DFT results

formula	functional	remark	Hf 4f7/2 binding energy (interior line, about 5 Å deep, referenced to the vacuum level, calibrated to one measured line) [eV]
fluorinated monoclinic HfO2(-111), with 18.3 F per nm²	HSE06 ΔSCF on r2SCAN+rVV10 geometries	its lab check passed, but had no case like this; the surface is metastable, as it has a lower form; its calibration, in a metal, may not carry over	23.90